{"compound": "α-cristobalite SiO2(101) surface with 4.9 single silanol groups per nm²", "system": "band of the O-H stretch of weakly hydrogen-bonded OH bonded to Si (the lower in wavenumber of 2 such; one mode per cell) at the reacting site before the step O-H* + Si(nPr)Cl3 → O-Si(nPr)Cl2* + HCl, 1.6 nm² cell", "method": "PBEsol", "mean length of the bonds involved in the stretch [Å]": 0.984}